{"compound": "surface reaction CHNC_ads → CH_ads + CN_ads over Ni(111)", "method": "rev-vdW-DF2", "d(N–C) at the transition state for the bond being cleaved [angstrom]": 1.82, "imaginary frequency of the transition state (magnitude, rigid slab) [1/cm]": 460, "net adsorbate charge at the transition state from Bader analysis [e]": -0.83, "change in forward activation energy on including zero-point energy [eV]": -0.05}
{"compound": "CH₃N(C)CH₂(ads) → CH₃NC(ads) + CH₂(ads) on mixed-terminated (Al/Co) CoAl(110)", "method": "rev-vdW-DF2", "remark": "the program warned about an electronic state", "d(N–C) at the transition state for the bond being cleaved [angstrom]": 1.96, "imaginary frequency of the transition state (magnitude, rigid slab) [1/cm]": 505, "net adsorbate charge at the transition state from Bader analysis [e]": -1.12, "change in forward activation energy on including zero-point energy [eV]": -0.11}
{"compound": "the reaction CH3C(CH3)NC(CH3)N* → CH3C(CH3)N* + CH3CN* on Co/Si-terminated CoSi(100)", "method": "rev-vdW-DF2", "d(N–C) at the transition state for the bond being cleaved [angstrom]": 1.95, "imaginary frequency of the transition state (magnitude, rigid slab) [1/cm]": 244, "net adsorbate charge at the transition state from Bader analysis [e]": -1.10, "change in forward activation energy on including zero-point energy [eV]": -0.05}
{"compound": "the reaction CH3NCH* → CH3* + HCN* on Si/Ti-terminated Ti5Si3(0001)", "method": "rev-vdW-DF2", "remark": "the program warned about an electronic state", "d(N–C) at the transition state for the bond being cleaved [angstrom]": 2.07, "imaginary frequency of the transition state (magnitude, rigid slab) [1/cm]": 486, "net adsorbate charge at the transition state from Bader analysis [e]": -1.73, "change in forward activation energy on including zero-point energy [eV]": -0.14}
{"compound": "CH₂CNCH₂(ads) → CH₂CN(ads) + CH₂(ads) on IrSi(011) with Si termination, axes b < a < c", "method": "rev-vdW-DF2", "d(N–C) at the transition state for the bond being cleaved [angstrom]": 2.04, "imaginary frequency of the transition state (magnitude, rigid slab) [1/cm]": 375, "net adsorbate charge at the transition state from Bader analysis [e]": -1.02, "change in forward activation energy on including zero-point energy [eV]": -0.06}
{"compound": "the reaction CH2CN(CH2)CH2* → CH2CNCH2* + CH2* on Si-terminated NiSi2(111)", "method": "rev-vdW-DF2", "d(N–C) at the transition state for the bond being cleaved [angstrom]": 2.49, "imaginary frequency of the transition state (magnitude, rigid slab) [1/cm]": 161, "net adsorbate charge at the transition state from Bader analysis [e]": -2.36, "change in forward activation energy on including zero-point energy [eV]": -0.14}
{"compound": "the reaction CH3CH(CH3)NCHCNCH(CH3)CH3* → CH3CH(CH3)NCHC* + CH3CH(CH3)N* on Si-terminated CoSi2(111)", "method": "rev-vdW-DF2", "d(N–C) at the transition state for the bond being cleaved [angstrom]": 2.16, "imaginary frequency of the transition state (magnitude, rigid slab) [1/cm]": 262, "net adsorbate charge at the transition state from Bader analysis [e]": -2.11, "change in forward activation energy on including zero-point energy [eV]": -0.08}